rev-vdW-DF2 run on solid Ru(C7H4BrO2)(acac)2 (C7H4BrO2 has SMILES O=c1ccc(Br)ccc1[O-]), crystalline molecular solid of P21 symmetry, 2 formula units per primitive unit cell finished: mean Ru–O bond distance = 2.007 Å, shortest intermolecular O···H distance = 2.35 Å, shortest intermolecular d(C···C) = 3.24 Å, shortest intermolecular O···C distance = 3.03 Å, shortest intermolecular Ru···C distance = 4.19 Å
rev-vdW-DF2 run on solid Ru(cod)(acac)2, molecular crystal, space group P21/c, Z = 4 in the primitive cell finished: mean Ru–O bond distance = 2.074 Å, mean Ru–C bond distance = 2.176 Å, shortest intermolecular O···H distance = 2.36 Å, shortest intermolecular d(H···H) = 2.14 Å, shortest intermolecular C···H distance = 2.76 Å